Computed values

Calculations on the (101) surface of RbPdCd3 [Imma] with r²SCAN yield a surface energy of 0.44 J m-2.